[r2SCAN] yttrium sulfide YS2 (space group P-1, No. 2): compression modulus = 76 GPa
[PBEsol] Sr-Mg-Ag compound Sr6MgAg (space group I4/mmm, No. 139): compression modulus = 17 GPa
[SevenNet-l3i5 (machine-learned potential)] Ba-Mn-Bi compound BaMn2Bi2 (space group P2_1/m, No. 11) (remark: not the ground state; doubtful: it relaxed to a cell whose proportions differ from the given one's by over 8%): compression modulus = 25 GPa
[PBEsol] Mg-La-Sc-Pd compound MgLaSc2Pd4 (space group R-3m, No. 166): compression modulus = 84 GPa
[vdW-DF3-opt2] Ag3Al2GaS6 (space group P31m): compression modulus = 78 GPa
[PBEsol] Ir-Rh-Ni compound Ir4Rh5Ni (space group P4/mmm, No. 123): compression modulus = 322 GPa
[r2SCAN] ZrSi2C3 (space group Cm, No. 8): compression modulus = 189 GPa
[MACE-MPA-0 (machine-learned potential)] Ba3Sr2CaO6 (space group C2): compression modulus = 68 GPa
[rVV10] PdSeO3 (space group C2/m, No. 12): compression modulus = 38 GPa
[PBEsol] SrSO2 (space group Aea2): compression modulus = 59 GPa
[PET-MAD-S 1.6 (machine-learned potential)] Hf-Ti-Nb-Pd compound HfTiNbPd (space group P4mm, No. 99): compression modulus = 131 GPa
[PET-OMat-S (machine-learned potential)] Cs2K2NiO4 (space group Cm): compression modulus = 21 GPa